{"formula": "orthorhombic VWB", "sg": "Pnma", "xc": "r2SCAN meta-GGA", "K_0 [GPa]": 307}
{"formula": "orthorhombic lanthanum tantalate", "xc": "r2SCAN meta-GGA", "K_0 [GPa]": 140}
{"formula": "rhombohedral Yb2AsI", "sg": "R-3m", "xc": "r2SCAN meta-GGA", "K_0 [GPa]": 35}
{"formula": "rhombohedral CaSi5P5F2", "sg": "R3m", "xc": "r2SCAN+rVV10", "K_0 [GPa]": 44}